First-principles data

When Mg2HgZnSe4 in I-42m is calculated with WC, the C33 is 63.46 GPa, the C44 is 21.29 GPa, the ν (Hill average) is 0.368, the isotropic aggregate VP is 3.879 km s⁻¹, the isotropic aggregate VS is 1.772 km s⁻¹ and the ΘD (elastic) is 200.3 K.
When PbCd₂HgSe₄ (lead cadmium mercury selenide) in No. 121 is calculated with GGA-PBEsol, the C33 is 53.85 GPa, the C44 is 4.35 GPa, the frequency of the highest optical mode at Γ in the computed cell is 174.6 1/cm, the mixing enthalpy with respect to I4̄2m PbCd₃Se₄ and I4̄2m PbHg₃Se₄ is 1.181 meV atom⁻¹, the ν (Hill average) is 0.441 and the isotropic aggregate VP is 2.910 km s⁻¹.